Calculated properties

La<sub>3</sub>Ni<sub>4</sub>P<sub>4</sub> [Immm, No. 71] was studied in r²SCAN+rVV10, where its net magnetic moment equals 0.0 μB/atom.